Computed values

Task: estimate the rev-vdW-DF2 result for CH3C(CH2)CH2 on Mo(111).
Answer: net Bader charge on the adsorbate -0.71 e, work function change on adsorption (one adsorbate per 1.2 nm²) -0.38 eV and highest harmonic wavenumber of the adsorbate 3060 cm-1

Q: What does r2SCAN ΔSCF on HSE06 geometries give for an O atom (bonded to 2 Si at 1.62 to 1.63 Å with an angle of 133°; 1.6 Å into the amorphous SiO2 from the SiO2/HfO2 interface nearest the channel's upper face) in a stack of HfO2 on (001) Si with a nitrided SiO2 IL (remark: atoms' shifts narrowly missed their lab check; one small model of the interface)?
A: The core-level O 1s binding-energy shift (relative to the mean line inside the amorphous SiO2 on the channel's upper face) is 0.04 eV.